With PET-MAD-S 1.6 (machine-learned potential), we obtain for intermetallic TaTi (P4/nmm, #129) (2/2 SL) a volume per atom of 17.7 Å^3/atom.

With MVS, we obtain for HfZrGe2Se8 (I-4, #82) a calculated bandgap of 0.00 eV.